Task: estimate the transition-state theory on r²SCAN+rVV10 (no better than guessing on published processes) result for the initial uptake of MoCl5 after the inhibitor 3-hexyne (100 Pa; a full layer wherever it stays) on adsorbate-free Mo(110) paired with beta-Si3N4(0001) having 6.0 OH and 6.0 NH per square nanometre (precursor pressure at the surface 10 Pa) (remark: this method missed its lab check on sticking probabilities; first steps on ideal surfaces, not a film's selectivity; the limits are for a further step that takes 1 s or no time; the slab has a lower form; this approach missed its lab check on selectivity; uptake on Mo(110) is rough; uptake on hydroxylated Si3N4 may be too high).
Answer: lower limit of log10 of the uptake rate on Mo(110) over that on hydroxylated Si3N4 (250 °C) 0.0, lower limit of log10 of the uptake rate on Mo(110) over that on hydroxylated Si3N4 (400 °C) 2.3, lower limit of log10 of the uptake rate on Mo(110) over that on hydroxylated Si3N4 (550 °C) -0.6, upper limit of log10 of the uptake rate on Mo(110) over that on hydroxylated Si3N4 (250 °C) 4.8, upper limit of log10 of the uptake rate on Mo(110) over that on hydroxylated Si3N4 (400 °C) 4.8 and upper limit of log10 of the uptake rate on Mo(110) over that on hydroxylated Si3N4 (550 °C) 4.6